formula	symmetry	system	theory	surface energy per unit area [J/m^2]
Li-Pt-Pb compound LiPtPb	F$\bar{4}$3m	(210)-oriented surface	r²SCAN+rVV10	0.98
(021)-oriented Ag$_{11}$MnGeAs$_{3}$Se$_{16}$ surface	Cm	-	r²SCAN+rVV10	0.35